With DFT (r2SCAN), we obtain for an O atom (bonded to 2 In, 1 Ga and 1 Zn; 3.58 Å from the defect) at interstitial H (charge -1; as a hydroxyl; nearest metals Ga at 2.2 Å, In at 2.5 Å, Zn at 2.6 Å, Ga at 2.7 Å and Ga at 2.8 Å) in non-crystalline InGaZnO4 formed by cooling at 3 kelvin per picosecond (remark: not checked against measurements; a learned potential made the glass; it may ionize in a larger cell; metals trap two of the electrons, and in HSE06 such forms are almost never as stable as charge +1; includes a lasting rearrangement of the glass; without the cell's charged background, about 0.2 eV higher per unit of positive charge; with the core hole its sign may differ) an O 1s binding energy shift without final-state effects, relative to the O average in the defect-free film of -0.29 eV and a change in the atom's initial-state O 1s binding energy on introducing the defect of -0.07 eV.